First-principles data

monoclinic zirconium(IV) oxide in P2$_{1}$/c, F$_{i}$–Nb$_{Zr}$, charge 0, atom: Nb with 7 O at 1.92 to 2.30 Å, part of the defect; PBEsol ΔSCF on r2SCAN geometries (remark: such values missed their lab check, which had only other elements); Nb 3d XPS chemical shift vs. Nb on the Zr site (q = +1) -0.28 eV